DFT results

Q: What does RPBE on r2SCAN geometries give for sodium interstitial in amorphous Ti$_{47}$N$_{33}$O$_{20}$ (relaxed from the largest voids, site-averaged) (remark: the same calculation in r2SCAN missed its lab check; a learned potential made the glass; other atoms move most in some hops; single hops understate the barrier to diffusion)?
A: The lowest hopping barrier (single jump) is 0.96 eV and the dissolution energy at the saddle point of the lowest-barrier hop, relative to bulk Na is 1.78 eV.

Q: What does LAK on r2SCAN geometries give for the nearest metal to an H on metal at an O vacancy holding two H (charge 0) in amorphous In-Ga-Zn oxide (In:Ga:Zn = 2:1:3) (remark: such values missed their lab check, which had only other elements; a learned potential made the glass)?
A: The ¹¹⁵In NMR quadrupolar coupling magnitude abs(C_Q), averaged over 7 In sites is 235 MHz, the smallest absolute ¹¹⁵In quadrupole coupling constant C_Q among 7 sites where the atom is In is 114 MHz, the upper end of the range of ¹¹⁵In C_Q magnitudes at 7 indium sites is 458 MHz, the 1σ variation over 7 In sites in the unsigned ¹¹⁵In NMR quadrupolar coupling C_Q is 113 MHz, the size of the quadrupole coupling C_Q of ¹¹⁵In, mean over the 3 sites where it's bonded to 4 O and 1 H is 318 MHz and the size of the quadrupole coupling C_Q of ¹¹⁵In, mean over the 4 sites where it's bonded to 5 O and 1 H is 172 MHz.

Task: estimate the LAK on r2SCAN geometries result for an O atom (bonded to 2 In and 2 Zn at 1.97 to 2.27 Å) in a-In-Zn-O (cation ratio In:Zn = 1:1) (no defects, quench #5) (remark: such values missed their lab check; a learned potential made the glass).
Answer: electric quadrupole coupling constant C_Q of the O-17 nucleus 2.14 MHz

Q: What does HSE06 on r2SCAN geometries give for a Zn atom (bonded to 4 O; 3.33 Å from the defect) at an O vacancy with one H 3.6 Å away (charge -1; as H on metal; the missing O was bonded to 4 Zn; the metals nearest to the vacant site are Zn at 1.6 Å, In at 1.6 Å, Zn at 1.9 Å, Zn at 3.3 Å and Zn at 3.5 Å) in amorphous In-Ga-Zn-O (In:Ga:Zn = 1:3:6) (remark: such values missed their lab check; a learned potential made the glass; metals trap two of the electrons, and in HSE06 such forms are almost never as stable as charge +1; the sign means little, as η is near 1)?
A: The electric quadrupole interaction constant C_Q(⁶⁷Zn) is -28.6 MHz.

Q: What does RPBE on rescaled PBEsol geometries give for a freestanding (111) thin film (t = 1.13 nm) of Pt (Fm-3m, #225) (5 atomic planes, ordered array of 7.5 H adatoms per nm² on the upper surface)?
A: The DOS(E$_{F}$) normalised by the number of atoms in the conductor is 2.61 states/(eV atom).

Task: estimate the r²SCAN result for an O atom (bonded to 3 In and 1 Ga; 3.86 Å from the defect) at an O vacancy holding one H (charge +1; as H on metal; the missing O was bonded to 4 In; nearest metals In at 2.0 Å, In at 2.2 Å, In at 2.3 Å, In at 2.6 Å and In at 3.6 Å) in a-In-Ga-O (cation ratio In:Ga = 2:1) (remark: such values missed their lab check; a learned potential made the glass).
Answer: electric quadrupole coupling constant C_Q of the O-17 nucleus -1.88 MHz and EFG asymmetry parameter η 0.67

Q: What does r2SCAN with half a core hole give for an O atom (neighbours Ga at 1.89 Å (which has 4 O), Ga at 1.92 Å (4 O), Zn at 2.07 Å (4 O), Zn at 2.25 Å (4 O)) in a-Ga-Zn-O (cation ratio Ga:Zn = 1:2) (defect-free, melt-quenched sample 2, broadened by 1 eV, energy scale aligned to the experimental peak of ZnO) (remark: such values missed their lab check; a learned potential made the glass)?
A: The onset energy of the oxygen K-edge NEXAFS spectrum at the 0.25 Mb level is 532.82 eV, the spectral centroid E$_{c}$ of the oxygen K-edge absorption in the range 528 to 548 eV is 538.93 eV, the location of the 1st of 2 maxima in the O K-edge absorption cross-section is 535.2 eV and the O K-edge absorption peak energy (2nd of 2 peaks) is 545.3 eV.

Task: estimate the r2SCAN+rVV10 result for SiH2Cl2 adsorbed on Ge(111), with one Cl on each top Ge atom (coverage 0.80 per nm², intact).
Answer: d$_{min}$(Cl_ads···Cl_surf), nonbonded 3.62 Å, largest change in silicon-chlorine bond length on adsorption 0.002 Å and largest change in silicon-hydrogen bond length on adsorption 0.000 Å